First-principles data

We ran r2SCAN on WO2(TeO3) in Cc (remark: signs depend on the cell's orientation) and found that its piezoelectric stress coefficient (e11) is 3.06 C/m², its piezoelectric stress coefficient (e12) is -0.03 C/m², its piezoelectric stress coefficient (e13) is -0.02 C/m², its piezoelectric stress coefficient (e15) is 2.92 C/m², its piezoelectric stress coefficient (e24) is 0.06 C/m² and its piezoelectric stress coefficient (e26) is 0.41 C/m². We ran HSE06 with spin–orbit coupling on holes in BaAuTeF in P4/nmm and found that its highest power factor over relaxation time (with a coefficient of at least 100 microvolt per K, 600 K) is 12 ×10¹⁰ W/(m K² s). We ran HSE06 with spin–orbit coupling on CB electrons in Rb2PtC2 in P-3m1 and found that its Seebeck coefficient at 600 K (doping 1e+18 per cm³) is -587 μV/K, its Seebeck coefficient at 600 K (doping 1e+19 per cm³) is -390 μV/K, its Seebeck coefficient at 600 K (doping 1e+20 per cm³) is -202 μV/K and its Seebeck coefficient at 600 K (doping 1e+21 per cm³) is -64 μV/K. We ran r2SCAN on L12 ScIr3 in Pm-3m and found that its rms displacement along one axis at 0 K (Sc) is 0.042 Å and its rms displacement along one axis at 0 K (Ir) is 0.028 Å. We ran HSE06 with spin–orbit coupling on hole transport in Ca3Ga2As4 in Pnnm and found that its Seebeck coefficient at 900 K (doping 1e+18 per cm³) is 440 μV/K, its Seebeck coefficient at 900 K (doping 1e+19 per cm³) is 342 μV/K, its Seebeck coefficient at 900 K (doping 1e+20 per cm³) is 179 μV/K and its Seebeck coefficient at 900 K (doping 1e+21 per cm³) is 83 μV/K. We ran r2SCAN+rVV10 on Ga2TeSeS in Cc (for T = 600 K) and found that its lattice thermal conductivity (a) is 2.0 W/(m K), its lattice thermal conductivity (b) is 1.7 W/(m K) and its lattice thermal conductivity (c) is 2.7 W/(m K). When BeSiSb2 in I-42d (for T = 600 K) is calculated with r2SCAN+rVV10, the frequency below which heat is carried (50%) is 63 cm-1 and the frequency below which heat is carried (90%) is 109 cm-1. When RbGd2CuSe4 in Cmcm is calculated with r2SCAN+rVV10 and PBEsol, the highest polar longitudinal frequency is 213 cm-1. When L12 LuAl3 is calculated with r2SCAN with spin–orbit coupling (remark: The undoped crystal's own electrons and holes change the coefficient by 10 μV/K or more up to 10²¹ per cm³ at 300 K, up to 10²¹ at 600 K and up to 10²¹ at 900 K, and the second set's often at heavier doping and lower temperature too. Those values, of which some even have their sign reversed, hang on the overlap, and on giving electrons and holes the same relaxation time. r2SCAN can close a real gap. HSE06 gives these bands no gap), the undoped Seebeck coefficient with scattering by density of states (300 K) is 5 μV/K, the undoped Seebeck coefficient with scattering by density of states (600 K) is 4 μV/K and the undoped Seebeck coefficient with scattering by density of states (900 K) is 3 μV/K. When In2GeS4 in C2/m is calculated with r2SCAN with spin–orbit coupling (remark: The undoped crystal's own electrons and holes change the coefficient by 10 μV/K or more up to 10¹⁹ per cm³ at 900 K, and the second set's often at heavier doping and lower temperature too. Those values hang on the gap, and on giving electrons and holes the same relaxation time. r2SCAN usually makes a gap too narrow. HSE06 gives these bands a gap of 1.15 eV), the undoped carriers of each sign (600 K) is 4.3e+16 per cm³ and the undoped carriers of each sign (900 K) is 1.1e+18 per cm³. We ran r2SCAN with spin–orbit coupling on CB electrons in TaAs2 in C2/m (remark: The undoped crystal's own electrons and holes change the coefficient by 10 μV/K or more up to 10²⁰ per cm³ at 300 K, up to 10²⁰ at 600 K and up to 10²⁰ at 900 K, and the second set's often at heavier doping and lower temperature too. Those values, of which some even have their sign reversed, hang on the overlap, and on giving electrons and holes the same relaxation time. r2SCAN can close a real gap. HSE06 gives these bands no gap) and found that its Seebeck coefficient at 900 K (doping 1e+18 per cm³) is -25 μV/K, its Seebeck coefficient at 900 K (doping 1e+19 per cm³) is -27 μV/K, its Seebeck coefficient at 900 K (doping 1e+20 per cm³) is -42 μV/K and its Seebeck coefficient at 900 K (doping 1e+21 per cm³) is -68 μV/K. We ran r2SCAN on AgCu2VSe4 in P-42m (for T = 300 K) and found that its frequency below which heat is carried in 100 nm grains (50%) is 33 cm-1 and its frequency below which heat is carried in 100 nm grains (90%) is 69 cm-1.